First-principles data

crystal	space group	system	method	remark	result
PdAu4	I4/m	-	r²SCAN	-	V/N 17 Å³/atom
rhombohedral CaHf2Ni9	R-3m	neutral Hf monovacancy (V_Hf), 36-atom supercell	HSEsol	-	density of states within about 0.4 eV of the Fermi energy 0.379 states/eV per atom; spin polarization P close to the Fermi level -19.15 %; total magnetic moment per cell 9.245 μ_B; highest spin moment of any atom 0.862 μ_B
monoclinic Ba4GeTeI2	P2/m	Ge-site Si (Si_Ge), site fraction 1/4	MS-B86bl	doubtful: it includes the strain energy of another functional's geometry	energy of substitution 0.5 eV
rhombohedral Ca4Ag2InGa	R-3m	Ga-site Zn (Zn_Ga), site fraction 1/4	r²SCAN	-	density of states within about 0.4 eV of the Fermi energy 0.592 states/eV per atom